First-principles data

Within HISS, a Si dangling bond (backed by two C and one N) with Al substituted for the Si, near the interface of nitrided SiO2 on 4H-SiC(11-20) (0.7 Å into the 4H-SiC from interface 2) (remark: one site in one model; the same calculation in HSE06 missed its lab check) is found to have a transition level above valence band of 4H-SiC (0/-1) of 3.60 eV.